With HSE06, we obtain for HfTaCN [P3m1] an average DOS within approximately ±0.2 eV of the Fermi level of 0.332 states/eV per atom.
With LDA, we obtain for Ru2CoAl2 [I4/mmm] an average DOS within approximately ±0.2 eV of the Fermi level of 0.926 states/eV per atom, a spin polarization near EF of -19.97 % and a largest local magnetic moment (spin contribution) of 1.805 μ_B.
Calculations on B4N2PSb [Cm] (-2% biaxial strain in the (100) plane) with HSE06 yield an average DOS within approximately ±0.2 eV of the Fermi level of 0.074 states/eV per atom.
With v2-sregTM, we obtain for Ca2Pt2GaSn3 [Cm] an average DOS within approximately ±0.2 eV of the Fermi level of 0.322 states/eV per atom.
Calculations on CoAg [P3m1] with TM yield an average DOS within approximately ±0.2 eV of the Fermi level of 0.550 states/eV per atom, a ⟨vF⟩ of 4.905 10⁵ m/s, a spin polarization near EF of -47.64 % and a largest local magnetic moment (spin contribution) of 1.779 μ_B.
Calculations on RuNi2Cu3 [Pm] with HSE06 yield an average DOS within approximately ±0.2 eV of the Fermi level of 0.478 states/eV per atom.
Calculations on Ge2C3 [Imma] with rVV10 yield an average DOS within approximately ±0.2 eV of the Fermi level of 0.266 states/eV per atom.
With PBEsol, we obtain for ScHfNi4Si2 [Amm2] an average DOS within approximately ±0.2 eV of the Fermi level of 0.488 states/eV per atom, a G_VRH of 86.86 GPa, an E_Hill of 223.6 GPa, a νH of 0.287, a longitudinal wave speed cL in a polycrystal of 6.009 km s⁻¹ and an aggregate shear-wave velocity VS of 3.284 km s⁻¹.
Calculations on FeGaAl [P4_2/mmc] with r2SCAN (remark: not the ground state) yield an average DOS within approximately ±0.2 eV of the Fermi level of 0.315 states/eV per atom, a spin polarization near EF of 14.42 %, a G_VRH of 70.32 GPa, an E_Hill of 175.5 GPa, a c11 of 257.2 GPa and a c12 of 4.75 GPa.
Calculations on TiNi2Si6 [P-3m1] with OFR2 yield an average DOS within approximately ±0.2 eV of the Fermi level of 0.390 states/eV per atom.
Calculations on AlGeSb [P-3m1] with LDA yield an average DOS within approximately ±0.2 eV of the Fermi level of 0.079 states/eV per atom.
Calculations on YbPt [Pm-3m] (+2.4% biaxial strain in the (111) plane, other dimensions held) with r2SCAN+rVV10 yield an average DOS within approximately ±0.2 eV of the Fermi level of 0.245 states/eV per atom, a ⟨vF⟩ of 3.107 10⁵ m/s, an E_strained − E_unstrained of 15.28 meV/atom and an average of the two in-plane principal stresses (tension taken as positive) of 4.839 GPa.
With r2SCAN, we obtain for WFe2Ni [P4/mmm] (+0.8% biaxial strain in the (001) plane) an average DOS within approximately ±0.2 eV of the Fermi level of 0.519 states/eV per atom, a ⟨vF⟩ of 3.606 10⁵ m/s, a spin polarization near EF of -42.99 %, a largest local magnetic moment (spin contribution) of 1.720 μ_B, an element-resolved orbital moment for the most magnetic element of 0.043 μ_B and an E_strained − E_unstrained of 1.476 meV/atom.
Calculations on PuRu3C [Pm-3m] with MS-PBEl yield an average DOS within approximately ±0.2 eV of the Fermi level of 1.985 states/eV per atom, a spin polarization near EF of 79.36 % and a largest local magnetic moment (spin contribution) of 4.540 μ_B.
With GAM, we obtain for Zr4FeAl2O [P-3m1] (on the lattice of Ti4FeAl2O) (remark: doubtful: it relaxed to a cell whose proportions differ from the given one's by over 8%) an average DOS within approximately ±0.2 eV of the Fermi level of 0.777 states/eV per atom.
With PBEsol, we obtain for Cu2NiMoO6 [R3] (on the lattice of Mn2NiMoO6) an average DOS within approximately ±0.2 eV of the Fermi level of 0.571 states/eV per atom and a spin polarization near EF of -15.71 %.